{"compound": "TaHf2C3", "space_group": "C2/m, monoclinic", "system": "C2/m ordering, 50% unlike pairs", "method": "PBEsol", "average volume per atom [Å³/atom]": 12}
{"compound": "InBi3SeTe5", "space_group": "Cm, monoclinic", "method": "PBEsol", "average volume per atom [Å³/atom]": 33}